Calculated properties

Compound & Symmetry & Case & Method & Tensile surface stress τ averaged over in-plane directions [N/m] \\
\hline
(001)-oriented ordered Y$_{3}$GeTe$_{1.5}$S$_{0.5}$ surface & No. 12 & outermost layer a half-occupied layer of S, subsurface Y & r²SCAN+rVV10 & 0.2 \\